Simulation summary

G0W0 with spin-orbit coupling gives AgAu2Al3O6 [C2/m] a calculated energy band gap of 2.28 eV. r2SCAN gives the (001) face of orthorhombic LuNi [Pnma] (non-spin-polarized) a surface energy σ of 1.48 J m⁻².